Simulation summary

Within PET-MAD-S 1.6 (machine-learned potential), Ba2Pt2Pd2As3 (I-4m2) (with the lattice vectors of Ba2Pt2Pd2P3) is found to have an elastic constant C44 of 39.28 GPa, a Poisson's ratio (Voigt–Reuss–Hill average) of 0.360, a longitudinal acoustic velocity (polycrystalline average) of 4.377 km s⁻¹, a transverse acoustic velocity v_T in polycrystalline form of 2.049 km s⁻¹ and a θ_D from elastic constants of 251.6 K.

ordered Mg0.25Hg0.75S (R3m) was studied in PET-OMAD-S (machine-learned potential) (remark: without LO-TO splitting), where its maximum zone-center phonon frequency (no LO-TO splitting) equals 347 cm^-1.